Calculated properties

| compound | system | theory | remark | harmonic normal-mode frequency [cm⁻¹] | harmonic wavenumber with deuterium substituted for hydrogen [cm⁻¹] |
|---|---|---|---|---|---|
| hydroxylated α-cristobalite SiO2(101) (single silanols, 4.9 OH/nm²) | band of the O-H stretch of hydrogen-bonded OH bonded to Si (one mode per cell) at the reacting site after the step O-H* + Ir(EtCp)(cod) → O-Ir(cod)* + EtCpH (cod = 1,5-cyclooctadiene), computational cell 1.6 nm² in area | r²SCAN+rVV10 | such values missed their lab check in r2SCAN+rVV10; the product may have lower forms | 3522 | 2567 |